Crystal & Space group & System & Functional & Result \\
\hline
Rb$_3$Cs$_3$TeSe$_5$ & P31m, trigonal & periodic 2/2 multilayer & PBEsol & median energy of the optical transitions 5.462 eV \\
ZnSbP & R3m, rhombohedral & - & LDA & density of states within about 0.4 eV of the Fermi level 0.318 states/eV per atom \\
AuCoCaSiGe & Imm2, orthorhombic & periodic 3/3 multilayer & PET-OMat-S (machine-learned potential) & volume 17.9 Å³ per atom \\
LiCuAl2Se4 & I-4 & - & r²SCAN+D4 & calculated band gap 2.26 eV \\
La$_2$TeSO$_2$ & Aem2, orthorhombic & periodic 2/2 multilayer & r2SCAN & mean distance from Te to its nearest neighbour 2.438 Å \\
ordered Cd$_{0.5}$Hg$_{0.5}$S & P4/mmm, tetragonal & periodic 3/3 multilayer & HSE06 & calculated band gap 0.00 eV \\
TaCd$_2$N$_3$ & Cmc2$_1$, orthorhombic & - & r2SCAN & volume 15.5 Å³ per atom \\
CsScCdS3 & Cmcm & - & HSE12s & median energy of the optical transitions 6.860 eV \\